Simulation summary

1. gaseous SbHF2⁺, doublet, rearranged, cation of: difluorohydridoantimony: ωB97X-D3(BJ) ZPE 0.353 eV